Simulation summary

## Al₄CdAs₄S (space group Cm)
r2SCAN+rVV10 results
shear modulus: 38 GPa
Young's modulus: 97 GPa

## AlLuO₃ (space group Pnma)
DFT (r2SCAN) results
shear modulus: 128 GPa
Young's modulus: 323 GPa